Cu in Fm-3m, Si impurity on the (100) surface, stepped (9 -1 1) surface without reconstruction, 11.4 Å terraces, steps parallel to [011], one first-layer Cu at the bottom of the step replaced by Si every 7.6 Å along the step
functional: GGA-PBEsol
vertical position with respect to the bulk-terminated step edge (positive upward): -1.68 Å
signed horizontal distance from the ideal, unrelaxed step edge (downhill positive): 1.33 Å
closest Si-Cu contact: 2.41 Å